Calculated properties

compound & system & method & remark & ionisation energy change ΔIE from the bare film (bulk band-edge reference, two-face average) [eV] \\
\hline
slab model of the orthorhombic Pca21 ZrO$_{2}$ (111) surface (free-standing, 5 cation layers) & P along c, 1 Cl⁻ added to the P+ surface and 1 H⁺ to the P− surface per 46 Å² & one-shot HSE06 on r2SCAN+rVV10 orbitals and geometries & not checked against measurements; sensitive to the arrangement of H & -0.34 \\
a free-standing (010) film of 6 cation layers cut from monoclinic (P21/c) Hf0.5Zr0.5O2 & Hf and Zr in alternate planes, with 2 HCl taken up on each face per 27 Å² cell & one-shot HSE06 on r2SCAN+rVV10 orbitals and geometries & not checked against measurements; sensitive to the arrangement of H & 0.32 \\
unsupported 6-cation-layer HfO$_{2}$ (110) slab cleaved from the tetragonal P42/nmc phase & orientation given for a 3.6 × 3.6 × 5.2 Å bulk cell, each surface carrying 1 adsorbed HF per 26 Å² & r2SCAN+rVV10 & not checked against measurements; it may have no barrier to the lower form; the bare film was held to its symmetry; sensitive to the arrangement of H; only metastable & -0.11 \\